formula, symmetry, theory, remark, mixing enthalpy with respect to P6/mmm ScCo₃B₂ and P6/mmm ScNi₃B₂ [meV per atom]
Sc2CoNi5B4, Cmmm, hybrid DFT (HSE06), doubtful: the cell and its end members may not have kept one structure, -10.59
Sc2Co5NiB4, Cmmm, r2SCAN+rVV10, doubtful: the cell and its end members may not have kept one structure, -9.753